Computed values

DFT-PBEsol gives Mo-doped polar orthorhombic (Pca2_1) ZrO2 with Mo on 12.5% of the cation sites and compensating vacancies on 6.25% of the cation sites (cell and ions relaxed to zero stress, single Zr26Mo4O64 SQS cell) (remark: not checked against measurements) a direction-averaged optical permittivity of 5.68.
DFT-PBEsol gives ZrO2:Y,Ta (12.5 and 12.5 cat%, respectively) in the monoclinic P21/c phase (cell and ions relaxed to zero stress, single Zr24Y4Ta4O64 SQS cell) (remark: not checked against measurements) a direction-averaged optical permittivity of 5.28.
r2SCAN+rVV10 predicts that tetragonal P42/nmc ZrO2 (epitaxially strained to the (101) plane of the polar phase at +1% biaxial strain, in its own lowest-energy orientation) (remark: not checked against measurements) has a direction-averaged optical permittivity of 5.09.
r2SCAN+rVV10 gives P42/nmc HfO2 containing 6.25 cation% Y, 6.25 cation% Gd and compensating vacancies on 3.12% of O sites (cell and ions relaxed to zero stress, single Hf28Y2Gd2O62 SQS cell) (remark: not checked against measurements; the tetragonal cell is distorted, and is tetragonal only on average) a direction-averaged optical permittivity of 4.65.